GFN1-xTB (tight binding) run on NiCo₃Si₈ (I4/mmm, #139), -2% (001) biaxial strain finished: elastic strain energy = 5.316 meV/atom, mean in-plane stress σ_∥ (positive = tensile) = -2.751 GPa
PBEsol run on MoW₂S₅Se, sheet, uniaxial strain of +0.5% parallel to the shortest primitive vector finished: elastic strain energy = 0.283 meV/atom, 2D uniaxial stress σ (positive in tension) = 0.684 N/m
rigid-ion Morse (force field) run on ordered Si₀.₇₅Ge₀.₂₅O₂ (Pmmm, #47), +1.5% strain along the [100] axis, no transverse cell relaxation finished: elastic strain energy = 3.397 meV/atom, uniaxial stress σ (positive in tension) = 8.224 GPa
MACE-MPA-0 (machine-learned potential) run on CsI (Fm-3m), -1.5% biaxial strain in the (001) plane finished: elastic strain energy = 2.361 meV/atom, mean in-plane stress σ_∥ (positive = tensile) = -0.450 GPa
PET-OMat-S (machine-learned potential) run on D022 VPd3 (I4/mmm), +2.4% biaxial strain in the (001) plane finished: elastic strain energy = 10.17 meV/atom, mean in-plane stress σ_∥ (positive = tensile) = 4.326 GPa
rSCAN run on Al₆AsP₂Sb₃ (Cm, #8), +1.6% [001] uniaxial strain (remark: doubtful: it includes the strain energy of another functional's geometry) finished: elastic strain energy = 3.984 meV/atom
bond-order (force field) run on zinc blende ZnTe, +0.8% (001) biaxial strain finished: elastic strain energy = 0.708 meV/atom, mean in-plane stress σ_∥ (positive = tensile) = 0.509 GPa
MEAM (force field) run on 3C-SiC (F4̄3m, #216), +3% shear deformation between [001] and [110] finished: elastic strain energy = 3.945 meV/atom, shear stress = 4.071 GPa